r2SCAN run on Hf2Ni3CuAl2 (#156), neutral Ni_i center, relative to the pure elements, supercell of 32 atoms finished: formation energy E_f = 0.30 eV
MACE-MPA-0 (machine-learned potential) run on MgIr2O6 (#136), neutral V_Mg center, relative to the pure elements, supercell of 36 atoms finished: formation energy E_f = 6.45 eV